FK5O16Pr4Si4 [I-4, #82], 600 K / r2SCAN meta-GGA / a-axis κph within one 100 nm crystallite 1.1 W/(m K) / lattice contribution to the thermal conductivity along b within one grain of size 100 nm 1.1 W/(m K) / c-axis lattice thermal conductivity of a single 100 nm grain 1.4 W/(m K)